DFT results

Task: estimate the HSE06 hybrid DFT result for monoclinic TaNb3BC3 (Cm, no. 8) (remark: doubtful: the cell and its end members may not have kept one structure).
Answer: energy of mixing from TaNb3B4 and TaNb3C4 in the Cm structure 513.7 meV/atom